Simulation summary

Within GGA-PBEsol, Sc3Pt2In (P4/mmm) is found to have a formation energy of -0.97 eV per atom.

Ba2ThS6 (P42/nmc) was studied in r2SCAN-L (remark: doubtful: it includes the strain energy of another functional's geometry), where its formation energy equals -1.90 eV per atom.

Within GGA-PBEsol, La4SiAs2Se (P2/m) is found to have a formation energy of -1.44 eV per atom.

Within HSE06 hybrid DFT, TiTaCo2 (P4/mmm) (remark: doubtful: it includes the strain energy of another functional's geometry) is found to have a formation energy of -0.02 eV per atom.